DFT results

r2SCAN ΔSCF on r2SCAN+rVV10 geometries gives an O atom (in Cl3HMoO2; bonded to O and Mo) of the adsorbed product of the step O-MoCl4* + H2O2 → O-MoCl3(OOH)* + HCl (earlier: MoCl5 binds at O-H and loses Cl as HCl) on α-cristobalite SiO2(101) with 4.9 single silanols per nm² (coverage 0.61 per nm²) (remark: its lab check passed, but had no case like this; the product may have lower forms) an O 1s BE shift from the substrate line (initial-state part only) of 2.58 eV.
r2SCAN ΔSCF on r2SCAN+rVV10 geometries predicts that an O atom (in HO3Ru; bonded to H and Ru, and to Ge of the surface) of reacted RuO4 (split into GeHO3Ru (with GeH from the slab, on Ge) and O (on Ge)) on Ge(100)-(2×1):H with H–Ge–Ge–H dimers (coverage 0.78 per nm²) (remark: not checked against measurements; other products may be lower) has an O 1s BE shift, initial-state part (reference: O bonded to Ru in gas-phase RuO<sub>4</sub>) of -1.77 eV.
PBEsol ΔSCF on HSE06 geometries gives an O atom (bonded to 3 Zr at 2.02 to 2.12 Å; 2.7 Å from the defect's centre; 4.3 Å into the amorphous ZrO2 from the interface) at an O vacancy (charge +1; spin moment 1 μB; 5.6 Å into the amorphous ZrO2 from the interface) in a stack of amorphous ZrO2 on amorphous Al2O3 (remark: atoms' shifts narrowly missed their lab check; one small model of the interface; includes a wider rearrangement of the stack) an O 1s binding-energy shift excluding final-state screening, vs. the same atom with no defect of 0.21 eV and a final-state component of the O 1s CLS vs. the same atom in the defect-free cell of -0.09 eV.
r2SCAN ΔSCF on r2SCAN+rVV10 geometries gives a surface O atom (bonded to 4 La; 3.4 Å below the adsorbate-free surface's top heavy atom) beside reacted SiCl4 (split into Cl3Si (on O) and Cl (on La)) on hydroxylated (0001) surface of hexagonal La<sub>2</sub>O<sub>3</sub> with 10.0 OH groups per nm² (coverage 0.83 per nm²) (remark: its lab check passed, but had no case like this; one of several forms of this termination; the surface is metastable, as it has a lower form; the substrate's O line converged slowly; other products may be lower) an O 1s BE shift from the substrate line (initial-state part only) of -0.27 eV.
r2SCAN ΔSCF on r2SCAN+rVV10 geometries gives an O atom (bonded to C) of intact adsorbed CO2 on Al<sub>2</sub>O<sub>3</sub> (amorphous, 7.2 surface F per nm²) (coverage 0.90 per nm²) (remark: its lab check passed, but had no case like this; one small patch, and a learned potential made the glass; the surface is metastable, as it has a lower form) an O 1s BE shift from the substrate line (initial-state part only) of 3.13 eV.